First-principles data

chalcopyrite MgSiP2 | DFT (PBEsol) | harmonic average of the effective mass of holes over crystal directions 0.338 m0
SnSi2O6 (C222, No. 21), cell parameters taken from GeSi2O6 | DFT (PBE) (remark: doubtful) | harmonic average of the effective mass of holes over crystal directions 2.066 m0
matlockite-type BaFCl | GLLB-SC | harmonic average of the effective mass of holes over crystal directions 1.937 m0
ZnSnO2 (P4mm, No. 99) | DFT (PBEsol) (remark: doubtful) | harmonic average of the effective mass of holes over crystal directions 1.043 m0
PbSnO2, ultrathin sheet, +2% in-plane uniaxial strain perpendicular to the shortest lattice vector, other dimensions fixed | DFT (PBE) (remark: doubtful) | harmonic average of the effective mass of holes over crystal directions 3.955 m0
Y2O3 (P-421c), +2.4% biaxial strain in the (110) plane | r2SCAN meta-GGA (remark: doubtful) | harmonic average of the effective mass of holes over crystal directions 2.888 m0
Pd3Nb2Se8 (Pbam, No. 55), biaxially strained by +2% in the (001) plane | DFT (PBEsol) (remark: doubtful) | harmonic average of the effective mass of holes over crystal directions 1.096 m0
Na2SnTeO6 (R-3, No. 148) | DFT (PBEsol) (remark: doubtful) | harmonic average of the effective mass of holes over crystal directions 3.256 m0
WO2, sheet | DFT (PBEsol) | harmonic average of the effective mass of holes over crystal directions 0.760 m0 | average in-plane Young's modulus of the sheet 246.6 N/m
CsRbAgAsCl6 (F-43m) | DFT (PBEsol) | harmonic average of the effective mass of holes over crystal directions 0.359 m0
MgSiO3 (Pbcn, No. 60), biaxially strained by -1.2% in the (001) plane | DFT-LDA (remark: doubtful) | harmonic average of the effective mass of holes over crystal directions 2.646 m0
Mg2CdIn2SiO8 (Cm, No. 8) | DFT (PBE) (remark: doubtful) | harmonic average of the effective mass of holes over crystal directions 2.439 m0
SiC3 (Imm2, No. 44), +3% [100] uniaxial strain, lateral dimensions fixed | DFT (PBEsol) | harmonic average of the effective mass of holes over crystal directions 0.544 m0 | E_strained − E_unstrained 13.58 meV/atom | stress along the uniaxial loading direction (positive for tension) 17.61 GPa
Si2GeO6 (C2) | optB88-vdW (remark: doubtful) | harmonic average of the effective mass of holes over crystal directions 3.572 m0
PbBi2Se4, ultrathin sheet, uniaxial strain of +2% in the sheet plane, transverse to the shortest primitive vector | PW91 | harmonic average of the effective mass of holes over crystal directions 0.758 m0
CdHgBeTe3 (P3m1), -0.75% uniaxial strain along [1-100] | RPBE | harmonic average of the effective mass of holes over crystal directions 0.164 m0
ordered ZnSe0.5Te0.5 (P3m1, No. 156) | DFT (PBE) | harmonic average of the effective mass of holes over crystal directions 0.196 m0 | isotropic shear modulus μ (Hill approximation) 23.44 GPa | aggregate Young's modulus Y (VRH) 60.50 GPa | C11 81.09 GPa | C12 34.90 GPa
InTe (P6_3/mmc, No. 194) | PBE+D3(BJ) (remark: doubtful: the gap is so narrow that the bands may be inverted) | harmonic average of the effective mass of holes over crystal directions 0.107 m0; vs observed: InTe (tetragonal, I4/mcm): hole mass 0.26 m_e
LaZrNO2 (I2_12_12_1, No. 24) | SCAN | harmonic average of the effective mass of holes over crystal directions 1.262 m0
Al2Ga2P3As (Pm, No. 6), +1.6% strain applied along the [100] axis | r2SCAN+D4 | harmonic average of the effective mass of holes over crystal directions 0.321 m0
orthorhombic ZnSiN2 (Pna21), -3% uniaxial strain along [001] | GLLB-SC | harmonic average of the effective mass of holes over crystal directions 1.298 m0
InGaO3 (Cm, No. 8), +1% strain applied along the [010] axis | DFT (PBE) (remark: doubtful) | harmonic average of the effective mass of holes over crystal directions 4.629 m0
ordered SnS1.75Se0.25 (R3m, No. 160) | revTPSS (remark: doubtful) | harmonic average of the effective mass of holes over crystal directions 0.992 m0
Cu2PbGeS4 (I-4, No. 82) | r2SCAN meta-GGA | harmonic average of the effective mass of holes over crystal directions 0.831 m0